First-principles data

(111) face of silicon with every top atom singly terminated by hydrogen and a subsequent HCl loading of 1.7 nm⁻², recoil ejection of SiH2 from the surface, kick along the outward normal to the group SiH2 as a whole, which has 2 Si-Si bonds to the surface and whose Si lies 0.93 Å below the highest atom, 1.15 nm² cell at 0 K; r2SCAN+rVV10 on r2SCAN geometries (remark: the same calculation in r2SCAN missed its lab check on differences between elements' cohesive energies); frozen-geometry removal energy E_rem of neutral SiH2: 5.07 eV
the gas-phase dissociation AsH(SiH3) → AsH + SiH3; CCSD(T)//ωB97X-D3(BJ) (remark: not checked against measurements); bond strength (BDE, 0 K): 2.51 eV
gas-phase reaction TaF5(C2H4)⁻ → TaF4(C2H4) + F⁻; ωB97M-V//ωB97X-D3(BJ) (remark: not checked against measurements); dissociation energy D_0: 4.08 eV
SiO2(101) (α-cristobalite, single SiOH: 4.9 nm⁻²), Hf atom (in Cl3HfMgO; bonded to O and 3 Cl) of the adsorbed product of the step Mg-O-H* + HfCl4 → Mg-O-HfCl3* + HCl (earlier: MgCp2 binds at O-H and loses Cp as CpH, then H2O replaces the grafted group's Cp with OH, releasing CpH), coverage 0.61 per nm²; HSE06 ΔSCF on r2SCAN+rVV10 geometries (remark: not checked against measurements; the product may have lower forms; less sure for a transition metal in a compound); hafnium 4f7/2 core-electron binding energy shift (ΔCEBE) from Hf bonded to 4 Cl in gaseous HfCl4: -1.71 eV
amorphous InGaZn4O7 capped with amorphous Al2O3, O atom (bonded to 1 H at 0.98 Å and 2 Zn at 1.93 to 1.97 Å; bonded to the added H; 1.2 Å into the amorphous InGaZn4O7 from the interface) at Si on Zn's site with added H (charge +1; 2.6 Å into the amorphous InGaZn4O7 from the interface) in a stack; r2SCAN ΔSCF on HSE06 geometries (remark: atoms' shifts narrowly missed their lab check; one small model of the interface; includes a wider rearrangement of the stack); O 1s BE shift (reference: mean peak position inside the amorphous InGaZn4O7, defect absent): 1.30 eV
pyrrole adsorbed on W(110), with half a layer of O in threefold hollows (2×1), coverage 0.88 per nm², intact; rev-vdW-DF2 (remark: not checked against measurements); adsorption energy (negative if bound): -0.81 eV
bare Cu(111), reaction Hf(NMe2)4 → Hf(NMe2)3* + NMe2* (Hf(NMe2)4 = tetrakis(dimethylamido)hafnium) at a full inhibitor layer of acetylacetone (enol) (bound by Hacac → C5H7O2* + ½ H2; 2.7 per nm²), less one molecule per cell,, 1.48 nm² cell; r2SCAN+rVV10 (remark: not checked against measurements; the inhibitors move aside, over an unknown barrier); ΔETS (vs. separated reactants): -0.23 eV; Ea from the adsorbed state: 1.04 eV; reaction energy from the separated reactants to the adsorbed products: -0.27 eV
gaseous SbBr; PBE0-D3(BJ); Sb-Br bond length (central atom to ligand): 2.485 Å; IAO atomic charge at the Sb center: 0.26 e; central-atom Sb charge from Bader charge analysis: 0.47 e
the aqueous oxidation of the Ge-Ge bond of GeH(GeH3)2-GeH3 (a cluster model of germanium) by H2O2, 3 further explicit waters, etchant at 1 mol/L, one-step oxidation; LC-ωPBE-D3(BJ)/SMD//B3LYP-D4 (remark: this method missed its lab check; B3LYP-D4 and ωB97M-V disagree, so the saddle may be misplaced; ωB97M-V's barriers for Ge and SiGe are far above those from measured etch rates); Gibbs free energy barrier at 25 °C (largest rise from the reactants or any preceding minimum): 208.7 kJ/mol; common logarithm of the transition-state theory (TST) rate per bond per second in 1 molar etchant at 25 °C: -23.8
isolated neutral Sr–Sr diatomic system, lowest electronic state found, relative to the separate atoms; scalar-relativistic ωB97M-V (remark: not checked against measurements); interaction potential at an internuclear distance of 1.3 Å: 71.46 eV; interaction potential at an internuclear distance of 1.4 Å: 51.19 eV; interaction potential at an internuclear distance of 1.5 Å: 37.23 eV; interaction potential at an internuclear distance of 1.6 Å: 27.35 eV; interaction potential at an internuclear distance of 1.8 Å: 15.20 eV; interaction potential at an internuclear distance of 2 Å: 8.882 eV
chlorine transfer from adsorbed SiCl2N(C(CH3)(NCH3))(CH3) to the Si-terminated (111) face of CoSi2 (forming SiClN(C(CH3)(NCH3))(CH3)* + Cl*); rev-vdW-DF2 (remark: not checked against measurements); surface reaction energy ΔE, each adsorbate in its own cell: 0.21 eV
gaseous Hf(MeCp)Me⁻, doublet, anion of: methyl(methylcyclopentadienyl)hafnium; ωB97X-D3(BJ); shortest center-to-ligand Hf-C distance: 2.262 Å; maximum centre-to-ligand Hf–C distance: 2.621 Å; C-Hf-MeCp angle: 173 degrees